DFT results

- Li2CGe (space group P6_3/mmc): PBEsol formation energy 0.7 eV/atom
- NbVCN (space group Pmm2): PBEsol formation energy -0.7 eV/atom